Task: estimate the derived from first-order quasi-harmonic phonons in HSE06 (with r2SCAN's k-mesh correction) result for silver aluminium telluride in I-42d, No. 122.
Answer: abs(mean αL − 17 × 10⁻⁶/K) at 300 K (HSE06) 8.32 ppm/°C

Task: estimate the PBE0 result for Ba3BP3O12 in Ibca, No. 73 (remark: without LO-TO splitting).
Answer: highest optical phonon frequency at Γ 1187 cm^-1

Task: estimate the r2SCAN, harmonic result for pyrite-type ZnSe2 in Pa-3 (element: Zn).
Answer: r2SCAN frequency of the lowest optical mode at Γ (negative values denote imaginary frequencies) 58 cm^-1, largest vibrational wavenumber at the Brillouin-zone centre (r2SCAN, LO shift omitted) 274 cm^-1, ω_min at cell-doubling q-points (r2SCAN, negative if imaginary) 53 cm^-1, largest-magnitude imaginary frequency in the r2SCAN phonon spectrum (shown as negative, 0 if none) 0 cm^-1, r²SCAN maximum phonon frequency ω_max 274 cm^-1 and avg. phonon freq. (DFT, r2SCAN) 134 cm^-1

Task: estimate the HSE06 result for Sr5Ag2O8 in I4/mmm, No. 139 (temperature: 300).
Answer: phonon thermal conductivity along c at 300 K from Boltzmann transport calculations with the HSE06 hybrid functional 4.52 W/m·K

Q: What does r2SCAN give for NpRu2Si2 in I4/mmm, No. 139?
A: The shear modulus of elasticity is 86 GPa and the tensile modulus is 216 GPa.

Task: estimate the r2SCAN result for Ag5Cr2F12 in C2/m, No. 12.
Answer: bulk modulus B0 59 GPa

Q: What does r2SCAN give for the (001) surface of HfTaN in P4/nmm, No. 129?
A: The vacuum work function is 2.96 eV.

Task: estimate the r2SCAN result for SrThN2 in R-3m, No. 166.
Answer: magnetization M 0.00 μ_B/atom